Computed values

BaLi<sub>2</sub> in P6/mmm by PBE -> density of electronic states g(E) within roughly 0.2 eV on either side of the Fermi level 0.736 states/eV per atom, average v<sub>F</sub> 4.380 10⁵ m/s, direction-averaged Drude plasma frequency 3.355 eV, ħω_p,ab 3.599 eV, unscreened plasma frequency along c 2.803 eV, mean ρ<sub>0</sub> × λ over crystal directions 21.24 10⁻¹⁶ Ω m²
TiSi<sub>3</sub>O<sub>8</sub> in C2 by r2SCAN (remark: doubtful: it includes the strain energy of another functional's geometry) -> E<sub>f</sub> -3.07 eV per atom